{"compound": "4H-SiC", "system": "C-site Cl adjacent to the F interstitial (Cl_{C}–F_{i}), 4H polytype, charge -1, spin 1/2, on the hexagonal site of C, about C1 symmetry, nucleus: Si with 4 C at 1.88 to 1.90 Å and 1 Si at 2.64 Å, 2.64 Å from the atom with the most spin", "method": "HSE06", "remark": "rough, as it's sensitive to the k-mesh; the isotropic part lacks core polarization", "smallest-magnitude principal value of the ²⁹Si hyperfine tensor [MHz]": 0.18, "²⁹Si A-tensor principal component of second-largest magnitude [MHz]": 0.72, "²⁹Si HF tensor principal value Aii (largest in magnitude) [MHz]": -3.96}
{"compound": "ZrSiO4", "space_group": "I41/amd", "system": "Zr-site La adjacent to a missing O atom (La_{Zr}–v_{O}), charge +2, spin 1/2, about C1 symmetry, nucleus: Si with 4 O at 1.61 to 1.65 Å, 2.89 Å from the atom with the most spin", "method": "HSE06", "remark": "the defect's images may have set the spin's place; the isotropic part lacks core polarization", "smallest-magnitude principal value of the ²⁹Si hyperfine tensor [MHz]": 10.8, "²⁹Si A-tensor principal component of second-largest magnitude [MHz]": 12.2, "²⁹Si HF tensor principal value Aii (largest in magnitude) [MHz]": 12.6}
{"compound": "diamond cubic Si", "space_group": "Fd-3m", "system": "Pt on Si's site next to S on Si's site, charge -1, spin 1/2, about Cs symmetry, nucleus: Si with 4 Si at 2.36 to 2.37 Å, 5.96 Å from the atom with the most spin, mean of 2 alike", "method": "HSE06", "remark": "this charge is never the stable one; the isotropic part lacks core polarization", "smallest-magnitude principal value of the ²⁹Si hyperfine tensor [MHz]": -26.9, "²⁹Si A-tensor principal component of second-largest magnitude [MHz]": -27.6, "²⁹Si HF tensor principal value Aii (largest in magnitude) [MHz]": -38.9}
{"compound": "sinoite (Si2N2O)", "system": "Si-site Cr (Cr_{Si}), charge +1, spin 1/2, about C1 symmetry, nucleus: Si with 1 O at 1.61 Å and 3 N at 1.71 to 1.76 Å, 2.97 Å from the atom with the most spin", "method": "HSE06", "remark": "the isotropic part lacks core polarization", "smallest-magnitude principal value of the ²⁹Si hyperfine tensor [MHz]": -12.6, "²⁹Si A-tensor principal component of second-largest magnitude [MHz]": -13.0, "²⁹Si HF tensor principal value Aii (largest in magnitude) [MHz]": -16.9}
{"compound": "β-Si3N4", "system": "Si-site Al adjacent to Si-site Hf (Al_{Si}–Hf_{Si}), charge 0, spin 1/2, about Cs symmetry, nucleus: Si with 4 N at 1.69 to 1.77 Å, 3.39 Å from the atom with the most spin, mean of 2 alike", "method": "HSE06", "remark": "the isotropic part lacks core polarization", "smallest-magnitude principal value of the ²⁹Si hyperfine tensor [MHz]": 3.70, "²⁹Si A-tensor principal component of second-largest magnitude [MHz]": 5.07, "²⁹Si HF tensor principal value Aii (largest in magnitude) [MHz]": 5.27}
{"compound": "α-quartz SiO2", "space_group": "P3221", "system": "Si-site Hf adjacent to O-site N (Hf_{Si}–N_{O}), charge +2, spin 1/2, about C1 symmetry, nucleus: Si with 3 O at 1.58 to 1.70 Å and 1 N at 1.80 Å, 1.8 Å from the atom with the most spin", "method": "HSE06", "remark": "the isotropic part lacks core polarization", "smallest-magnitude principal value of the ²⁹Si hyperfine tensor [MHz]": 12.3, "²⁹Si A-tensor principal component of second-largest magnitude [MHz]": 16.5, "²⁹Si HF tensor principal value Aii (largest in magnitude) [MHz]": 17.7}